1. AuRbSe [Cmcm, no. 63]: r2SCAN+rVV10 ΔEf -0.82 eV per atom